DFT results

amorphous SiO2 slab with an areal density of 4.1 OH per nm², etch step (*O)SiF3 + H2O(g) → *OH + SiF3(OH)(g) (H2O breaking the last Si-O back bond; once the site has reacted with 2 HF), initial bond lengths at one Si site: Si–F 1.56, 1.57, 1.57 Å, Si–O 1.60 Å, cell area 1.45 nm²; ωB97M-V//r²SCAN+rVV10 with a CCSD(T) cluster correction (remark: not checked against measurements; a better way to the gas may need less; one patch of a glass that a learned potential made; one site of one small amorphous model; the surface is metastable, as it has a lower form); E_des(product): 0.70 eV